Computed values

* tetragonal Mn-Pd-Au compound MnPd₁₂Au₃ in P4/mmm, No. 123, neutral antisite Pd on the Au sublattice (site 1 of 2), 32-site supercell, all Δμ = 0 relative to the elemental phases: SevenNet-0 (machine-learned potential) defect formation energy 0.23 eV
* BaCo2Ga9 in P6/mmm, neutral Xe interstitial, 24-atom cell, from the pure elements: SevenNet-l3i5 (machine-learned potential) defect formation energy 5.14 eV
* orthorhombic CoGeTe in Pbca, No. 61, neutral Ge self-interstitial, 24-site supercell, all Δμ = 0 relative to the elemental phases: WC (remark: doubtful: it includes the strain energy of another functional's geometry) defect formation energy 3.07 eV
* Ba4SnP in P4/mmm, neutral Sn vacancy, 24-atom cell, from the pure elements: PET-OMat-S (machine-learned potential) defect formation energy 2.46 eV